DFT results

formula  space group  case  theory  remark  result
ordered InGa0.5Al0.5Se3  C2/c  (001) surface plane, slab thickness = 5.3 Å  HISS  -  VBM depth below vacuum 6.49 eV
Al5Rh6Ti  Cmmm  neutral V(Al) (site 3 of 3), 36-atom host supercell  r²SCAN  -  density of states within about 0.4 eV of the Fermi energy 0.295 states/eV per atom
MoV6  -  film, in (100) orientation,, approx. thickness: 9 Å, orientation: {332} (parent cubic basis), substitution: Ta for outermost V  HSE06  -  WF 3.69 eV
WHfMn2O8  Cmmm  (010) surface plane, slab thickness = 3.5 Å  HSEsol  not the ground state  magnetic moment 0.67 μB/atom
YAgSeTe  Cmm2  neutral Y interstitial, 32-atom cell  N12  -  theoretical max. energy gap near EF 0.826 eV; theoretical gap between the highest occupied and lowest unoccupied levels 0.000 eV
ZnZr8N4  P-1  neutral V(Zr) (site 2 of 2), 26-atom supercell, referenced to the pure elements  SevenNet-0 (machine-learned potential)  -  ΔEf 2.76 eV
GaPd2RhSc4  R-3m  (10-10) surface plane, slab thickness = 4.0 Å  PBEsol  -  WF 3.32 eV
MgCaSr10Ba12  C2/m  -  r²SCAN  -  density ρ 3.050 g cm⁻³; average nearest-neighbor distance ⟨dNN⟩ 4.085 Å; lattice parameter a 12.05 Å; unit cell dimension b 20.70 Å; cell parameter along the c axis 12.03 Å; interaxial angle β in the conventional cell 110.1 degrees
Ac2MgO4  I4/mmm  (100) surface plane, slab thickness = 3.9 Å  SOGGA  doubtful: it includes the strain energy of another functional's geometry  surface energy σ 0.90 J m⁻²
BiLa3O7  Cmcm  Ca(La) (7-fold site), 1 out of 12  r²SCAN  -  cell spin magnetic moment 1 Bohr magnetons; highest spin magnetic moment among all atomic sites 0.648 Bohr magnetons
Ti13Nb3  Amm2  Mo substituting for Ti (site 1 of 7), 1 in 26  vdW-DF2  -  density of states within about 0.4 eV of the Fermi energy 1.522 states/eV per atom
Sn4ZrS2Se8  P3m1  Te(Se) (site 5 of 8), 1 out of 24  rVV10  -  substitutional energy 0.51 eV
ordered LiBr0.5I0.5  I-42d  -  PBEsol  -  harmonic mean of the directional hole effective masses 1.297 m0; isotropic shear modulus μ (Hill approximation) 5.39 GPa; E_VRH 14.73 GPa; C11 22.28 GPa; C12 16.38 GPa
ordered PdSe0.5S1.5  Pc  -  rVV10  -  frequency of the lowest Γ-point optical mode (negative values denote imaginary frequencies) 27.78 1/cm
ordered PtSe1.5Te0.25S0.25  Cm  -  rev-vdW-DF2  -  theoretical bandgap 0.00 eV
Ta2VC2  -  (11-20) film, about 9 Å thick (on the ordered crystal's own axes), with Nb for the outermost Ta  PBEsol  -  average nearest-neighbor distance ⟨dNN⟩ 2.052 Å; thickness excluding van der Waals radii 7.636 Å; distance from a substituted site to the nearest host atom in the film 2.018 Å